Formula, Space group, System, Theory, Remark, Result
dissociation of adsorbed Pt(cyclo[CH2CH2CHCHCH2CHCHCH]) into Pt* and cyclo[CH2CH2CHCHCH2CHCHCH]* on Pt(111), -, -, rev-vdW-DF2, "the saddle has no imaginary mode on a rigid slab; the barrier may be too low, as DFT didn't follow the whole path; the barrier may be far too high, as the path may not begin at the reactant's lowest pose; DFT didn't follow the whole path", Pt-C bond length in the transition state (breaking bond) 2.69 angstrom; net Bader charge on the adsorbate in the activated complex 0.15 e; zero-point energy correction to the forward activation energy -0.03 eV
reaction W(C6H6)2* → W(cyclo[CCHCHCHCHCH])(C6H6)* + H* on W(110), -, -, r2SCAN+rVV10//rev-vdW-DF2, "this method puts whole depositions too far uphill; an adsorbate's ring lies on the surface, and has nearly left its metal", ΔEr (each adsorbed species calculated separately) -5.17 eV
amorphous form of Ga2O3, -, "O atom (bonded to 3 Ga at 1.83 to 1.91 Å) (the 4th highest in coupling of 5 such), quenched structure 5, no defects", r2SCAN with semicore states, such values missed their lab check; a learned potential made the glass, ¹⁷O C_Q 5.73 MHz
product complex for the gas-phase protonolysis reaction NbH2F3 + H2 → NbH3F2 + HF, -, in the singlet electronic state, ωB97X-D3(BJ), -, "ΔS(298 K, 1 bar) relative to separated reactants -84.9 J/(mol K); Hirshfeld fragment charge (first reactant) -0.11 e"
monoclinic HfO2, P21/c, "Si on Hf's site, neutral, Si relaxed off the site", r2SCAN + T-matrix, not checked against measurements; the host's anharmonic force constants fit less well than usual, "lowest resonant phonon-scattering frequency, sharp or broad, from the scattering phase shifts 4.4 THz"
CH3O on EtCp-precovered Ru(10-15) (1.8 EtCp/nm²), -, lateral cell area: 1.69 nm², r2SCAN+rVV10//rev-vdW-DF2, the same calculation in rev-vdW-DF2 missed its lab check on clean surfaces, "formation energy relative to CH4(g), H2O(g) and H2(g) 0.03 eV"
amorphous indium-gallium oxide (1:2 In:Ga), -, "Ga atom (bonded to 5 O; 3.37 Å from the defect) at an O vacancy with one H 4.3 Å away (charge +1; as H on metal; the missing O was bonded to 1 In and 2 Ga; the metals nearest to the vacant site are Ga at 1.9 Å, In at 2.0 Å, Ga at 2.3 Å, In at 2.9 Å and Ga at 3.5 Å)", HSE06 on r2SCAN geometries, such values missed their lab check; a learned potential made the glass, ⁷¹Ga quadrupole coupling C_Q (eQV_zz/h) 14.1 MHz
H/Si(100)-(2×1) with one H at each end of every dimer, -, "reaction Si-H* + AlMeCl2 → Si-AlCl2* + CH4 (ligand exchange on a hydrogen-ended surface), lateral cell size 1.18 nm²", transition-state theory on HSE06-D3(BJ)//r2SCAN+rVV10 with a CCSD(T) cluster correction, not checked against measurements, log10(k/s⁻¹) from the adsorbed state at 300 °C -1.6; log10(k/s⁻¹) from the adsorbed state at 400 °C 0.5
an O vacancy near the interface of orthorhombic Hf0.5Zr0.5O2(100) on amorphous SiO2, -, 1.8 Å into the orthorhombic Hf0.5Zr0.5O2 from interface 1, TASK, one site in one model; shallow levels aren't counted; the defect moves or rebonds away from this site, favoured charge state with the Fermi level at the valence band edge of orthorhombic Hf0.5Zr0.5O2 2 e; stable charge q for EF at the CBM of orthorhombic Hf0.5Zr0.5O2 -2 e
ordered Hf0.5Zr0.5O2, "Pc, #7", "Si dopant on a Hf site next to a Ta dopant on a Hf site, polar orthorhombic phase, Hf and Zr in alternate (001) planes, charge 0, spin 1/2, about C1 symmetry, nucleus: Zr with 7 O at 2.06 to 2.26 Å, 3.35 Å from the atom with the most spin", DD-PBE0 on HSE06 geometries, hardly checked against measurements for such a metal; this charge is never the stable one; the isotropic part lacks core polarization, ⁹¹Zr anisotropic hyperfine coupling constant b (A∥ = a + 2b) -0.82 MHz
Ge–O bond cleavage in Ge(OH)3-OH by H2O in the aqueous phase, -, "neat H₂O, 3 added explicit H₂O, associative route other than the lowest-lying one located", PBE0-D3(BJ)/SMD//B3LYP-D4, this method missed its lab check, "overall free-energy barrier ΔG‡ (25 °C, largest climb from the reactants or any earlier minimum) 58.0 kJ/mol"
amorphous ZnSnO3 network, -, "reaction Zn-O + H2O → Zn-OH + H-O of one molecule with one Zn-O bond, one site chosen for a low-lying TS, bond length 2 Å, attacked Zn neighbors: 4 O, leaving O neighbors: 2 Zn + 1 Sn, angles to the bond: 97°, 125°", rev-vdW-DF2 on r2SCAN+rVV10 geometries, "barely checked against measurements; a learned potential made the glass; other bonds change too; probably about 0.2 eV too low, to judge by coupled cluster on molecules; the search is unsure in glasses with a metal; includes a lasting rearrangement of the glass", barrier height ΔE‡ relative to the infinitely separated molecule and glass 0.46 eV
isolated neutral V–Zr atom pair, -, "lowest state identified, atoms colliding head-on, vs. initial relative kinetic energy", scalar-relativistic CCSD(T), not checked against measurements, distance of closest approach at 30 eV 1.248 angstrom; distance of closest approach at 100 eV 1.016 angstrom; distance of closest approach at 1000 eV 0.577 angstrom; distance of closest approach at 3000 eV 0.3977 angstrom
GaAs (space group F-43m) doped with 3.4×10²⁰ cm⁻³ Pb occupying 1.56% of the Ga sublattice, -, "neutral dopants on a regular lattice, r2SCAN cell of the dopant-free crystal, SOC off", LAK on r2SCAN geometries, not checked against measurements; its carriers are neither clearly free nor bound, "computed mean position of the majority-spin Pb s level in the band gap with respect to the valence band top 1.28 eV; computed minimum energy of the majority-spin Pb s impurity band in the band gap, measured from the valence-band edge 1.17 eV; computed upper edge of the majority-spin lead s level in the band gap above the valence-band maximum 1.35 eV; occupancy of the majority-spin in-gap Pb s level 94 %; percentage of the majority-spin Pb s in-gap level residing on the Pb atom 27 %"
amorphous gallium-zinc oxide (5:1 Ga:Zn), -, "Zn atom (with a share of the trapped electrons; neighbours O at 1.96, 2.00 and 2.09 Å; nearest metal Ga at 2.45 Å; 3.05 Å from the defect) at interstitial H (charge -1; as a hydroxyl; nearest metals Ga at 2.3 Å, Ga at 2.6 Å, Ga at 2.7 Å, Zn at 3.0 Å and Ga at 3.2 Å)", r²SCAN, "not checked against measurements; a learned potential made the glass; metals trap two of the electrons; includes a lasting rearrangement of the glass; without the cell's charged background, about 0.2 eV higher per unit of positive charge; with the core hole its sign may differ", initial-state contribution to the Zn 1s binding energy shift from the average over Zn atoms in the defect-free film 0.75 eV; initial-state Zn 1s core-level binding energy shift relative to the same atom in the defect-free structure 0.85 eV
amorphous indium-gallium oxide (1:5 In:Ga), -, "O atom (neighbours Ga at 1.87 Å (which has 5 O), Ga at 1.95 Å (6 O), Ga at 2.06 Å (6 O), Ga at 2.09 Å (5 O)), quenched sample no. 2, free of defects, convolved with a 1 eV broadening function, energies calibrated on the observed peak of ZnO", r2SCAN with a full core hole, such values missed their lab check; a learned potential made the glass, O K-edge XANES onset energy at σ = 0.25 Mb 533.17 eV; O K-edge XAS centroid (528–548 eV) 539.18 eV; O K-edge XANES peak energy (peak 1 of 2) 535.1 eV; O K-edge absorption peak energy (2nd of 2 peaks) 538.2 eV